DFT results

free-standing (-101) slab of monoclinic (P21/c) ZrO2 with 7 cation layers, clean surface
functional: HSE06 on r2SCAN+rVV10 geometries
remark: not checked against measurements; the k-mesh can miss a band edge
mean IE of the two faces: 7.42 eV
E_vac − E_CBM averaged over both faces: 1.94 eV
computed E_gap (counting any surface states): 5.48 eV

isolated slab with 6 metal-atom layers built from bulk P42/nmc HfO2 in the (001) orientation, 2 oxygen per 25 Å² of each face exchanged for 2 fluorine apiece, indices for lattice parameters 3.6, 3.6 and 5.2 Å
functional: r2SCAN+rVV10
remark: the same calculation in HSE06 missed its lab check; it may have no barrier to the lower form; only metastable; the k-mesh can miss a band edge
ionisation energy from the bulk band edge (mean of both faces): 8.71 eV

unsupported (100) nanosheet comprising 6 cationic layers of orthorhombic Pca21-Hf0.5Zr0.5O2, [001] polar axis, layer-by-layer Hf/Zr ordering, adsorbate-free (1×2) cell
functional: one-shot HSE06 on r2SCAN+rVV10 orbitals and geometries
remark: this method missed its lab check; the k-mesh can miss a band edge
ionization energy from the bulk VBM at the positive polar surface: 8.54 eV
IP (bulk VBM, P⁻ surface): 8.73 eV